First-principles data

Within revPBE, CuAgBr2 in No. 160 is found to have an orientationally averaged effective hole mass (harmonic average) of 0.912 m₀.
Within PBE+D3(BJ), MoWO2S2 in No. 187 is found to have an average volume per atom of 14.3 Å^3/atom.